Calculated properties

formula	symmetry	functional	result
Ti<sub>2</sub>LaKO<sub>6</sub>	I-42m	GGA-PBE	lattice constant a 5.532 Å; lattice constant c 7.937 Å; density 5.055 g/cm³; mean distance to the nearest neighbour 2.104 Å; shortest distance from O to its first shell of neighbours 1.979 Å; longest distance from O to its first shell of neighbours 1.984 Å
YScGaN3	I4mm	GGA-PBEsol	lattice constant a 3.209 Å; lattice constant c 14.02 Å; density 5.647 g/cm³; mean distance to the nearest neighbour 2.129 Å